## VTa₃C₄ (space group C2/m, monoclinic), C2/m configuration
LDA results
remark: doubtful: it includes the strain energy of another functional's geometry
energy difference ΔE with respect to the P21/m ordered configuration: -2.139 meV per atom